First-principles data

- the reaction HCHO* → HCO* + H* on W(110): harmonic transition-state theory on RPBE//rev-vdW-DF2 log10 of the forward rate constant in s⁻¹ (200 °C) 10.5, log10 of the forward rate constant in s⁻¹ (300 °C) 10.9, log10 of the forward rate constant in s⁻¹ (400 °C) 11.3, log10 of the backward rate constant in s⁻¹ (300 °C, per site at unit coverages) 5.0, log10 of the reaction probability per collision from the gas (300 °C) 0.0
- Ge dangling bond backed by two Si and one Ge near the interface of SiO2 on relaxed Si0.75Ge0.25(001), 0.9 Å into the Si0.75Ge0.25 from interface 1, total charge 0, reaction: Ge• + H2 → Ge-H + H: DFT-HSE06 (remark: one path at one site in one model; the released atom ends up bonded, not free; an end point may not be fully relaxed; this method missed its lab check) forward barrier 1.24 eV, reverse barrier 0.48 eV, reaction energy (final less initial state) 0.77 eV
- Ta-for-Si substitution at the (112)[1-10] symmetric tilt grain boundary in MoSi2 with the C11b structure, substituting on the most open Si site, one solute atom per 0.82 nm²: DFT-r2SCAN (remark: not checked against measurements) segregation energy from a substitutional site in bulk MoSi2 (negative if bound) -0.75 eV
- Al1 Cu3 in Pmmn, randomly placed Cu vacancies, 6.2 per 100 lattice sites, or 8% of the Cu sites: DFT-PBEsol (remark: a cell changed shape, which a film might not allow) root-mean-square displacement of the atoms from their lattice sites 0.10 Å, largest principal strain against the perfect crystal at equal volume (in any cell, uncertain by up to 2 points) 4.0 %
- amorphous In-Ga-Zn oxide (In:Ga:Zn = 2:1:1), H atom (neighbours Zn at 1.76 Å (which has 2 O), In at 1.98 Å (5 O); nearest O at 2.57 and 2.75 Å) at an O vacancy holding one H (charge -1; as H on metal; the missing O was bonded to 2 In and 2 Zn; nearest metals Zn at 1.5 Å, In at 2.1 Å, In at 2.2 Å, Zn at 2.4 Å and In at 3.4 Å): LAK on r2SCAN geometries (remark: such values missed their lab check, which had only other elements; a learned potential made the glass; it may ionize in a larger cell; metals trap two of the electrons, and in HSE06 such forms are almost never as stable as charge +1) quadrupole coupling C_Q of ²H -0.032 MHz, field-gradient asymmetry η 0.83
- GeEt4 adsorbed on α-cristobalite SiO2(101) with 4.9 single silanols per nm², coverage 0.61 per nm², intact: ωB97M-V//r2SCAN+rVV10 (remark: the same calculation in r2SCAN+rVV10 missed its lab check) adsorption energy (negative if bound) -0.65 eV
- monoclinic hafnium dioxide, O–Si complex (O_i–Si_Hf), in its lowest form at each charge: DD-r2SCAN (remark: the supercell may bias an open shell's anisotropy; not checked against measurements) lowest principal value of the elastic dipole (positive if it expands the crystal) (charge +1, Fermi level at the valence band top) -9.8 eV, middle principal value of the elastic dipole (positive if it expands the crystal) (charge +1, Fermi level at the valence band top) -4.2 eV, highest principal value of the elastic dipole (positive if it expands the crystal) (charge +1, Fermi level at the valence band top) 12.6 eV
- gas-phase dissociative ionization e⁻ + SiH3Ph → SiH3 + Ph⁺ + 2 e⁻: PBE0-D3(BJ)//ωB97X-D3(BJ) (remark: not checked against measurements) thermochemical threshold energy at 0 K 12.24 eV
- interstitial Ga inside the layer in free-standing monolayer GaS: r2SCAN+rVV10 + SOC (remark: the same atoms are lower as another defect; such values missed their lab check) transition level above valence band (+1/0) 1.38 eV, transition level below conduction band (+1/0) 1.43 eV, transition level relative to the vacuum level (+1/0) -5.11 eV, transition level above valence band (0/-1) 2.00 eV, transition level below conduction band (0/-1) 0.80 eV, transition level relative to the vacuum level (0/-1) -4.49 eV
- clean (110)-oriented RuAl surface, C atom (bonded to 3 H and Al) of intact adsorbed AlMe2Cl, coverage 1.00 per nm²: PBEsol ΔSCF on r2SCAN+rVV10 geometries (remark: not checked against measurements; at best metastable, as a reacted form is lower) core-level C 1s binding-energy shift (relative to C bonded to 3 H and Al in gaseous AlMe2Cl, after adding the adsorbate-free surface's work function) -2.06 eV
- cubic gallium(III) arsenide, vacancy–Al complex (V_Ga–Al_Ga), in the lowest form on its migration path: DFT-r2SCAN (remark: a rival form or path lies close; this method missed its lab check) relaxation volume (charge -3, Fermi level at the valence band top) -13.0 Å³, relaxation volume (charge -3, Fermi level at the conduction band bottom) -66.2 Å³
- indium(III) antimonide-I, Ge atom occupying a Sb lattice site, with the pure elements as reservoirs: rev-vdW-DF2 with HSE06 band edges (remark: an unsure finite-size correction; not checked against measurements) formation energy with Fermi level in mid gap 0.61 eV, most stable charge with Fermi level in mid gap -1 e
- process HCl(g) + e⁻ → Cl⁺(g) + H(g) + 2e⁻: r2SCAN-D4//ωB97X-D3(BJ) (remark: not checked against measurements) thermochemical threshold energy at 0 K 17.38 eV
- amorphous Al2O3 with 7.2 OH per nm², MoOCl4 adsorbed on a full inhibitor layer of aniline (bound by aniline + OH* → C6H6N* + H2O; 4.5 per nm²), 1.11 nm² cell: optB88-vdW//r2SCAN+rVV10 (remark: not checked against measurements; one patch of a glass that a learned potential made; the adsorbed precursor is ionized, so this holds only at about one per cell; the slab has a lower form) molecular adsorption energy (negative if bound) -0.89 eV
- F⁻ formation via the gas-phase ion-pair process VF + e → F⁻ + V⁺ + e: B2GP-PLYP-D3(BJ)//ωB97X-D3(BJ) (remark: not checked against measurements) thermochemical threshold energy at 0 K 8.80 eV
- the reaction cyclo[C(CH2CH3)CH2CHCHCHCH]* → PhEt* + H* on Ru(10-15), PhEt: ethylbenzene: RPBE//rev-vdW-DF2 activation barrier from the adsorbed reactant 0.44 eV